Calculated properties

Y₆Bi₅Te₇ (Pmm2, #25) by r2SCAN+rVV10 -> K_0 63 GPa
PbThTeO₆ (P2₁2₁2₁, #19) by PBEsol -> K_0 119 GPa